DFT results

compound; space group; case; method; remark; result
Al3 Ti1; I4/mmm; freestanding 1.37-nm-thick (112)-oriented thin film, D0₂₂ structure, 6 atomic layers, 300 K, current along [1-10]; PBEsol on rescaled r2SCAN geometries; "not checked against measurements; functionals differ widely on its moments"; "G_ball/W (ΔEF = -0.2 eV) 6.98 G₀/nm; G_ball/W (ΔEF = -0.1 eV) 6.37 G₀/nm; G_ball/W (ΔEF = +0.1 eV) 6.27 G₀/nm; G_ball/W (ΔEF = +0.2 eV) 5.14 G₀/nm"
aqueous oxidation of the Si-Si bond of Si(NH2)3-SiH3 (a cluster model of silicon-rich nitride) by peracetic acid; -; 1 M etchant, +3 explicit H2O, multi-step oxidation; LC-ωPBE-D3(BJ)/SMD//B3LYP-D4; this method missed its lab check; "ΔG‡(25 °C, largest rise from reactants or any earlier minimum) 37.4 kJ mol⁻¹; decadic logarithm of the Eyring–Polanyi rate per bond in s⁻¹ at 25 °C with etchant at 1 mol dm⁻³ 6.2"
amorphous Ga-Zn oxide (Ga:Zn = 5:1); -; "O atom (of a hydroxyl; neighbours Ga at 1.87 Å (which has 5 O), Ga at 2.03 Å (4 O); H at 0.970 Å; 0.97 Å from the defect) at interstitial H (charge -1; as a hydroxyl; nearest metals Ga at 2.4 Å, Ga at 2.6 Å, Ga at 2.7 Å, Zn at 3.0 Å and Ga at 3.2 Å)"; r²SCAN; "such values missed their lab check; a learned potential made the glass; metals trap two of the electrons"; "¹⁷O NMR quadrupolar coupling parameter C_Q -6.69 MHz; electric-field-gradient (EFG) asymmetry η 0.82"
Si-O hydrolysis step in acidic wet etching of SiO2 (modeled by the Si(OSiH3)F2-OSiH3 cluster) with aqueous H3O⁺; -; 1 M etchant, 6 more waters treated explicitly, associative channel; LC-ωPBE-D3(BJ)/SMD//B3LYP-D4; "this method missed its lab check; probably too high, as the hydronium must stay beside the bond"; "ΔG‡(25 °C, largest rise from reactants or any earlier minimum) 62.7 kJ mol⁻¹; decadic logarithm of the Eyring–Polanyi rate per bond in s⁻¹ at 25 °C with etchant at 1 mol dm⁻³ 1.8"